r2SCAN meta-GGA predicts that the Sr-Rh-Pd-Sn compound Sr2RhPd4Sn3 (space group P-4m2) has a formation energy of -0.60 eV/atom.
r2SCAN+rVV10 predicts that CaLaCuSe3 (calcium lanthanum copper selenide) (space group Pnma) has a formation energy of -1.78 eV/atom.
r2SCAN+rVV10 predicts that MnSe2 (space group R-3m) has a formation energy of -0.68 eV/atom. Experimentally, MnSe2 (Pa-3) has a formation enthalpy of -40 kcal/mol.
r2SCAN meta-GGA predicts that the Mg-Ni-Rh compound Mg2NiRh (space group Fm-3m) has a formation energy of -0.32 eV/atom.
r2SCAN+rVV10 predicts that TbHICl (space group R3m) has a formation energy of -1.76 eV/atom.
r2SCAN meta-GGA predicts that the Ti-V-Ga compound Ti8VGa2 (space group Immm) has a formation energy of -0.18 eV/atom.
r2SCAN meta-GGA gives the Sr-La-Pd-Ag compound SrLaPdAg (space group Amm2) a formation energy of -0.49 eV/atom.
r2SCAN meta-GGA gives NiMn2N2 (nickel manganese nitride) (space group I4/mmm) a formation energy of -0.47 eV/atom.